We ran DFT (PBE) on tantalum nitride (TaN) (No. 225) (on the lattice of CrN) and found that its mean distance to the nearest neighbour is 2.075 Å and its mean distance from the Ta site to its 6 nearest neighbours is 2.075 Å. When w-BN (+1.6% biaxial strain in the (10-10) plane, other dimensions held) is calculated with DFT (PBEsol), the mean distance to the nearest neighbour is 1.565 Å, the shortest distance from B to its first shell of neighbours is 1.565 Å and the longest distance from B to its first shell of neighbours is 1.601 Å. We ran DFT (PBEsol) on a sheet of GeSb2STe3 (+1.6% uniaxial strain along a shortest lattice vector) and found that its mean distance to the nearest neighbour is 2.871 Å, its height between the outermost atoms is 10.37 Å, its shortest distance from Ge to its first shell of neighbours is 2.771 Å, its longest distance from Ge to its first shell of neighbours is 2.788 Å and its transverse strain in the plane is -0.394 %. We ran DFT (PBEsol) on Mg4CePtAg2 (R-3m) (-1.5% uniaxial strain along [11-20], other dimensions held) and found that its mean distance to the nearest neighbour is 2.719 Å, its shortest distance from Pt to its first shell of neighbours is 2.555 Å and its longest distance from Pt to its first shell of neighbours is 2.790 Å. When copper gallium chromium selenide (CuGaCr2Se6) (No. 146) (+1% uniaxial strain along [0001], other dimensions held) is calculated with DFT (PBEsol), the mean distance to the nearest neighbour is 2.408 Å, the shortest distance from Cr to its first shell of neighbours is 2.426 Å and the longest distance from Cr to its first shell of neighbours is 2.518 Å. We ran DFT (PBE) on indium gallium nitride (InGaN2) (No. 122) (on the lattice of InAlN2) and found that its mean distance to the nearest neighbour is 1.994 Å and its mean distance from the Ga site to its 4 nearest neighbours is 1.944 Å. When a 2D slab of tin hafnium sulfide (SnHfS4) (on the lattice of SnPtS4) is calculated with DFT (PBEsol), the mean distance to the nearest neighbour is 2.533 Å, the height between the outermost atoms is 2.964 Å and the mean distance from the Hf site to its 6 nearest neighbours is 2.534 Å. We ran PBE+D3(BJ) on MoSSe (No. 187) (+1% uniaxial strain along [0001], other dimensions held) and found that its mean distance to the nearest neighbour is 2.465 Å, its shortest distance from S to its first shell of neighbours is 2.415 Å and its longest distance from S to its first shell of neighbours is 2.415 Å. We ran DFT (PBEsol) on delafossite CuInO2 (-3% biaxial strain in the (0001) plane, other dimensions held) and found that its mean distance to the nearest neighbour is 1.890 Å, its shortest distance from In to its first shell of neighbours is 2.146 Å and its longest distance from In to its first shell of neighbours is 2.146 Å. When cadmium mercury telluride (CdHg5Te6) (No. 157) (+1.5% shear strain between [1-100] and [0001]) is calculated with DFT (PBEsol), the mean distance to the nearest neighbour is 2.818 Å, the shortest distance from Hg to its first shell of neighbours is 2.818 Å and the longest distance from Hg to its first shell of neighbours is 2.827 Å. We ran DFT (PBEsol) on GeIn2S2Te2 (I-4m2) (on the lattice of GeBi2S2Te2) and found that its mean distance to the nearest neighbour is 2.768 Å and its mean distance from the In site to its 6 nearest neighbours is 2.908 Å. We ran DFT (PBE) on ZnSiSe3 (No. 161) (on the lattice of ZnSiS3) and found that its mean distance to the nearest neighbour is 2.334 Å and its mean distance from the Se site to its 4 nearest neighbours is 2.431 Å. We ran DFT-LDA on calcium titanium manganese oxide (Ca2TiMnO6) (No. 123) (on the lattice of Sr2TiMnO6) and found that its mean distance to the nearest neighbour is 2.032 Å and its mean distance from the Ca site to its 12 nearest neighbours is 2.691 Å. We ran DFT (PBE) on iron nickel boride (FeNiB2) (No. 26) (-2.25% uniaxial strain along [100], other dimensions held) and found that its mean distance to the nearest neighbour is 1.946 Å, its shortest distance from Ni to its first shell of neighbours is 2.093 Å and its longest distance from Ni to its first shell of neighbours is 2.147 Å. We ran DFT (PBEsol) on YAlAs2 (P4/mmm) (on the lattice of ScAlAs2) and found that its mean distance to the nearest neighbour is 2.661 Å and its mean distance from the Y site to its 6 nearest neighbours is 2.683 Å. We ran DFT (PBE) on platinum thallium sulfide (Pt2TlS3) (No. 164) (+1.5% biaxial strain in the (0001) plane, other dimensions held) and found that its mean distance to the nearest neighbour is 2.498 Å, its shortest distance from S to its first shell of neighbours is 2.366 Å and its longest distance from S to its first shell of neighbours is 2.435 Å. When WSeTe (P-6m2) (+3% biaxial strain in the (0001) plane, other dimensions held) is calculated with PBE+D3(BJ), the mean distance to the nearest neighbour is 2.653 Å, the shortest distance from W to its first shell of neighbours is 2.582 Å and the longest distance from W to its first shell of neighbours is 2.724 Å. We ran DFT (PBE) on yttrium scandium oxide (YScO3) (No. 10) (+1% biaxial strain in the (001) plane, other dimensions held) and found that its mean distance to the nearest neighbour is 2.158 Å, its shortest distance from O to its first shell of neighbours is 2.038 Å and its longest distance from O to its first shell of neighbours is 2.907 Å. We ran DFT (PBEsol) on zinc-blende CdS (+1.5% shear strain between [001] and [110]) and found that its mean distance to the nearest neighbour is 2.525 Å, its shortest distance from S to its first shell of neighbours is 2.525 Å and its longest distance from S to its first shell of neighbours is 2.528 Å. We ran DFT (PBEsol) on rutile-type PdF2 (P42/mnm) (remark: doubtful) and found that its mean distance to the nearest neighbour is 2.082 Å. When VWSi4 (F222) (on the lattice of TiWSi4) is calculated with DFT-LDA, the mean distance to the nearest neighbour is 2.497 Å and the mean distance from the V site to its 14 nearest neighbours is 2.779 Å. When indium aluminum antimonide (InAlSb2) (No. 115) (+2% biaxial strain in the (110) plane, other dimensions held) is calculated with DFT (PBEsol), the mean distance to the nearest neighbour is 2.753 Å, the shortest distance from In to its first shell of neighbours is 2.841 Å and the longest distance from In to its first shell of neighbours is 2.841 Å. When ZrVN2 (P4/mmm) (on the lattice of ZrTiN2) is calculated with DFT (PBE), the mean distance to the nearest neighbour is 2.218 Å and the mean distance from the V site to its 6 nearest neighbours is 2.225 Å. We ran r2SCAN meta-GGA on HfW2Ge3Si3 (No. 107) (on the lattice of VW2Ge3Si3) and found that its mean distance to the nearest neighbour is 2.587 Å and its mean distance from the Hf site to its 10 nearest neighbours is 2.730 Å. We ran DFT-LDA on scandium aluminum nitride (Sc3AlN) (No. 221) (on the lattice of Sc3InN) and found that its mean distance to the nearest neighbour is 2.365 Å and its mean distance from the Al site to its 12 nearest neighbours is 3.089 Å. When thorium antimonide (ThSb2) (No. 129) (+1.5% biaxial strain in the (110) plane, other dimensions held) is calculated with DFT (PBEsol), the mean distance to the nearest neighbour is 3.155 Å, the shortest distance from Sb to its first shell of neighbours is 3.087 Å and the longest distance from Sb to its first shell of neighbours is 3.351 Å. We ran DFT (PBEsol) on iron phosphide (FeP) (No. 62) (on the lattice of FeAs) and found that its mean distance to the nearest neighbour is 2.284 Å and its mean distance from the P site to its 6 nearest neighbours is 2.381 Å. We ran DFT (PBEsol) on potassium copper hydride (KCuH3) (No. 140) (remark: doubtful: the cell's symmetry or starting geometry may have kept it from a lower structure) and found that its mean distance to the nearest neighbour is 1.829 Å. When BiSbTe3 (R3m) (+2.25% uniaxial strain along [1-100], other dimensions held) is calculated with PBE+D3(BJ), the mean distance to the nearest neighbour is 3.066 Å, the shortest distance from Te to its first shell of neighbours is 3.013 Å and the longest distance from Te to its first shell of neighbours is 3.260 Å. We ran DFT (PBEsol) on silver cobalt oxide (AgCoO2) (No. 166) (+3% shear strain between [0001] and [11-20]) and found that its mean distance to the nearest neighbour is 1.949 Å, its shortest distance from Ag to its first shell of neighbours is 2.116 Å and its longest distance from Ag to its first shell of neighbours is 2.116 Å. We ran DFT (PBE) on the Co-Ni-Cu-Pd compound Co2Ni2CuPd (No. 156) (+2% uniaxial strain along [0001], other dimensions held) and found that its mean distance to the nearest neighbour is 2.508 Å, its shortest distance from Cu to its first shell of neighbours is 2.577 Å and its longest distance from Cu to its first shell of neighbours is 2.603 Å. When GeSe2 (No. 43) (+2.25% biaxial strain in the (001) plane, other dimensions held) is calculated with DFT (PBE), the mean distance to the nearest neighbour is 2.404 Å, the shortest distance from Ge to its first shell of neighbours is 2.402 Å and the longest distance from Ge to its first shell of neighbours is 2.416 Å.